First-principles data

With ωB97M-V/C-PCM//B3LYP-D4, we obtain for the reaction of HF with Ga(OH)2(H2O)–PH2 (model compound for GaP) that cleaves the Ga–P linkage in aqueous solution (no further explicit waters, etchant at 1 mol/L, a path on which the metal first binds the new group) (remark: this method missed its lab check; in ωB97M-V/SMD it lies below a neighboring minimum, so is no barrier from that side; includes the metal's uptake of water; the metal may hold too few waters) a Gibbs free energy of TS3 (Ga-P bond cleavage) relative to the separated reactants at 25 °C of -32.5 kJ/mol.

Calculations on the aqueous cleavage of the Si-O bond of Si(OH)2F-OSiH3 (a cluster model of SiO2) by H3PO4 (2 further explicit waters, etchant at 1 mol/L, associative path) with PBE0-D3(BJ)/SMD//B3LYP-D4 (remark: this method missed its lab check; in ωB97M-V/SMD it lies below a neighboring minimum, so is no barrier from that side) yield a Gibbs free energy of TS3 (Si-O bond cleavage) relative to the separated reactants at 25 °C of 49.6 kJ/mol.

Calculations on B–O hydrolysis assisted by NH3(aq) in borosilicate glass modeled as the BF2–OSi(OH)3 cluster (3 further explicit waters, etchant at 1 mol/L, associative path) with LC-ωPBE-D3(BJ)/SMD//B3LYP-D4 (remark: this method missed its lab check; no saddle was found, so a constrained structure stands in for it) yield a Gibbs free energy of TS3 (B-O bond cleavage) relative to the separated reactants at 25 °C of 5.5 kJ/mol.

With LC-ωPBE-D3(BJ)/SMD//B3LYP-D4, we obtain for the oxidation of the Al–N bond in the AlN cluster model Al(OH)2(H2O)-NH2 by Br2 in aqueous solution (3 further explicit waters, etchant at 1 mol/L, multistep oxidation) (remark: this method missed its lab check; a structure keeps a stray imaginary mode; includes the metal's uptake of water; the metal may hold too few waters) a Gibbs free energy of TS3 (Al-N bond cleavage) relative to the separated reactants at 25 °C of 31.6 kJ/mol.

Calculations on the reaction of HF with Ga(OH)2(H2O)–AsH2 (model compound for GaAs) that cleaves the Ga–As linkage in aqueous solution (4 further explicit waters, etchant at 1 mol/L, a path on which the metal first binds the new group) with PBE0-D3(BJ)/SMD//B3LYP-D4 (remark: this method missed its lab check; in ωB97M-V/SMD it lies below a neighboring minimum, so is no barrier from that side; includes the metal's uptake of water; the metal may hold too few waters) yield a Gibbs free energy of TS3 (Ga-As bond cleavage) relative to the separated reactants at 25 °C of 7.5 kJ/mol.

Calculations on Si nitride Si-N bond cleavage by OH⁻ (SiF3-NHSi(NH2)3 cluster, aqueous phase) (3 further explicit waters, etchant at 1 mol/L, associative path) with ωB97M-V/SMD//B3LYP-D4 (remark: this method missed its lab check; in ωB97M-V/SMD it lies below a neighboring minimum, so is no barrier from that side) yield a free energy of the H-transfer transition state TS3 relative to the isolated reactants at 25 °C of -22.5 kJ/mol.

With ωB97M-V/C-PCM//B3LYP-D4, we obtain for Si nitride Si-N bond cleavage by OH⁻ (SiF3-NHSiH3 cluster, aqueous phase) (2 further explicit waters, etchant at 1 mol/L, associative path) (remark: this method missed its lab check; in ωB97M-V/SMD it lies below a neighboring minimum, so is no barrier from that side) a Gibbs energy ΔG at 25 °C of transition state 3 (silicon–nitrogen bond cleavage accompanied by hydrogen transfer) referenced to infinitely separated reactants of -33.5 kJ/mol.

With ωB97M-V/C-PCM//B3LYP-D4, we obtain for the aqueous oxidation of the In-P bond of In(OH)2(H2O)-PH2 (a cluster model of InP) by HO2⁻ (3 further explicit waters, etchant at 1 mol/L, multistep oxidation) (remark: this method missed its lab check; includes the metal's uptake of water; the metal may hold too few waters) a Gibbs energy ΔG at 25 °C of transition state 3 (indium–phosphorus bond cleavage accompanied by hydrogen transfer) referenced to infinitely separated reactants of -338.5 kJ/mol.

With DLPNO-CCSD(T)/CBS//B3LYP-D4 plus ωB97M-V/SMD solvation, we obtain for the aqueous cleavage of the Si-Si bond of Si(OH)3-SiH2PH2 (a cluster model of phosphorus-doped silicon) by HF2⁻ (3 further explicit waters, etchant at 1 mol/L, associative path) (remark: this method missed its lab check; in ωB97M-V/SMD it lies below a neighboring minimum, so is no barrier from that side) a free energy of the H-transfer transition state TS3 relative to the isolated reactants at 25 °C of 36.6 kJ/mol.

With r2SCAN-D4/SMD//B3LYP-D4, we obtain for the cleavage by aqueous H3PO4 of the W–N bond in a WO2(OH)-NHWO2OH cluster modeling the oxidized surface of tungsten nitride (3 further explicit waters, etchant at 1 mol/L, a path on which the metal first binds the new group) (remark: this method missed its lab check; the vibrations don't confirm a saddle; includes the metal's uptake of water; the metal may hold too few waters; forms with a further bridge, which can be much lower, were left out) a Gibbs free energy of TS3 (W-N bond cleavage) relative to the separated reactants at 25 °C of -39.5 kJ/mol.